Computed values

When rhombohedral Mn$_{6}$P$_{2}$Se$_{3}$ (R3m) is calculated with r²SCAN+rVV10, the formation energy is -0.68 eV per atom.

When monoclinic LaNi$_{2}$SbO$_{6}$ (C2/m) is calculated with r²SCAN+rVV10, the formation energy is -2.00 eV per atom.

When hexagonal LuAuGe (P6$_{3}$mc) is calculated with r²SCAN, the formation energy is -0.77 eV per atom.

We ran PBE on cubic Gd$_{2}$CuAl (Fm-3m) and found that its formation energy is -0.27 eV per atom.

We ran r²SCAN on hexagonal Sc$_{2}$PtAl$_{3}$ (P6$_{3}$/mmc) and found that its formation energy is -0.90 eV per atom.

We ran PBE on zavaritskite (BiOF) and found that its formation energy is -1.79 eV per atom.

When Li2PbGeS4 (I-42m) is calculated with r²SCAN, the formation energy is -0.95 eV per atom.

We ran r²SCAN on monoclinic Li$_{5}$RhO$_{4}$ (C2/m) and found that its formation energy is -1.72 eV per atom.

When ZrNb6C (I4/mmm) is calculated with r²SCAN+rVV10, the formation energy is -0.22 eV per atom.

When triclinic Na$_{2}$Mn$_{2}$O$_{5}$ (P-1) is calculated with r²SCAN+U, the formation energy is -1.85 eV per atom.

When Zn3Al2Te6 (P31m) is calculated with HSEsol, the formation energy is -0.55 eV per atom.

We ran PBE on ScVCo4Be2 (R-3m) and found that its formation energy is -0.27 eV per atom.

When Ba2TcO3(OH)2 (P2/m) is calculated with r²SCAN, the formation energy is -2.07 eV per atom.

We ran r²SCAN+rVV10 on TaO2Cl (Imm2) and found that its formation energy is -2.65 eV per atom.

When monoclinic CsCr$_{5}$S$_{8}$ (C2/m) is calculated with r²SCAN, the formation energy is -1.15 eV per atom.

When Cs3Cr3Hg4Sb5 (Amm2) is calculated with r²SCAN, the formation energy is -0.20 eV per atom.

When rhombohedral AgBiP$_{2}$Se$_{6}$ (R3) is calculated with optB86b-vdW, the formation energy is -0.16 eV per atom.

We ran r²SCAN+rVV10 on Cs5AgAs2 (R-3m) and found that its formation energy is -0.49 eV per atom.

We ran r²SCAN on Nb2CN (R3m) and found that its formation energy is -0.91 eV per atom.

We ran r²SCAN on D019 Ti$_{3}$In (P6$_{3}$/mmc) and found that its formation energy is -0.18 eV per atom.

When CaV2O5 (Pmmn) is calculated with r²SCAN, the formation energy is -2.92 eV per atom.

When orthorhombic Bi$_{3}$IrBr$_{2}$ (Cmcm) is calculated with PBE, the formation energy is -0.34 eV per atom.

We ran r²SCAN on tetragonal LuFe$_{2}$Si$_{2}$ (I4/mmm) (spin polarization neglected) and found that its formation energy is -0.47 eV per atom.

We ran r²SCAN on tetragonal ZrMn$_{2}$P$_{2}$ (I4/mmm) and found that its formation energy is -0.78 eV per atom.